{"formula": "monoclinic intermetallic TiMo6Al", "sg": "C2/m", "case": "C_i^{0}, 24-atom cell, from the pure elements", "xc": "r²SCAN+D3(BJ)-ATM", "energy of formation [eV]": 0.33}
{"formula": "monoclinic Ga6N3P2As", "sg": "Pm", "case": "Li_i^{0}, 24-atom cell, from the pure elements", "xc": "DFT-PBEsol", "energy of formation [eV]": 0.27}
{"formula": "cubic strontium calcium oxide (Sr3CaO4)", "sg": "Pm-3m", "case": "He_i^{0}, 32-atom cell, from the pure elements", "xc": "DFT-PBEsol", "energy of formation [eV]": 1.17}
{"formula": "monoclinic Ga4PAs3", "sg": "Pm", "case": "As_i^{0}, 32-atom cell, from the pure elements", "xc": "DFT-r2SCAN", "remark": "doubtful: it includes the strain energy of another functional's geometry", "energy of formation [eV]": 4.65}
{"formula": "In4AsSb3", "sg": "Pm", "case": "neutral Sb-on-In antisite (site 1 of 4), 32-atom cell, from the pure elements", "xc": "DFT-HSE06", "remark": "doubtful: it includes the strain energy of another functional's geometry", "energy of formation [eV]": 1.81}
{"formula": "cubic calcium lanthanum selenide (CaLa3Se4)", "sg": "Pm-3m", "case": "V_Ca^{0}, 32-atom cell, from the pure elements", "xc": "PET-MAD-S 1.6 (machine-learned potential)", "energy of formation [eV]": 1.43}
{"formula": "monoclinic BaTeI", "sg": "C2/m", "case": "V_Ba^{0}, 30-atom cell, from the pure elements", "xc": "PET-MAD-S 1.6 (machine-learned potential)", "energy of formation [eV]": 5.68}
{"formula": "RbK3Au2Sb2", "sg": "Pm", "case": "neutral Rb vacancy, 32-atom cell, from the pure elements", "xc": "PBEsol+D3(BJ)", "remark": "doubtful: it includes the strain energy of another functional's geometry", "energy of formation [eV]": 2.35}